Calculated properties

Hf2SnS6, 2D sheet | DFT-PBEsol | electron affinity: 5.50 eV
NbVW2 (space group P2/m), P2/m site ordering, fraction of unlike pairs = 50% | DFT-PBE | lattice constant a: 2.752 Å | lattice constant b: 4.466 Å | lattice constant c: 5.249 Å | density: 13.36 g/cm³ | mean distance to the nearest neighbour: 2.718 Å
LiPTeO6 (space group Imma) | DFT (r2SCAN) | volume: 11.5 Å³/atom
A15 Zr3Au | DFT (LDA) | density of states within about 0.2 eV of the Fermi level: 1.039 states/eV per atom
Sn2NCl (space group R-3m) | PET-OMAD-S (machine-learned potential) | bulk modulus: 60 GPa
V2CO (space group R-3m) | DFT-PBE | density of states within about 0.2 eV of the Fermi level: 0.504 states/eV per atom | mean Fermi velocity: 4.163 10⁵ m/s
Zr3Al3C5 (space group P63/mmc), at a pressure of 4.5 GPa | DFT-PBEsol | density of states within about 0.4 eV of the Fermi level: 0.093 states/eV per atom
D022 TaAl3 (space group I4/mmm) | PW91 | density of states within about 0.2 eV of the Fermi level: 0.160 states/eV per atom | mean Fermi velocity: 3.360 10⁵ m/s
TaNbP2 (space group C2/m) | MACE-MPA-0 (machine-learned potential) | shear modulus (Hill average): 63.84 GPa | Young's modulus (Hill average): 167.3 GPa | Poisson's ratio (Hill average): 0.311 | longitudinal speed of sound in a polycrystal: 5.210 km/s | transverse speed of sound in a polycrystal: 2.731 km/s | elastic Debye temperature: 358.8 K
AuScAg2 (space group Fm-3m) | DFT (r2SCAN) | density of states within about 0.2 eV of the Fermi level: 0.618 states/eV per atom | mean Fermi velocity: 5.708 10⁵ m/s
SnWO5 (space group I4mm), at a pressure of 6 GPa | DFT (LDA) | volume: 17.3 Å³/atom
PbSnSe2 (space group R-3m) | CHGNet 0.3.0 (machine-learned potential) | lowest optical phonon at the zone centre (negative if imaginary): 36.94 cm⁻¹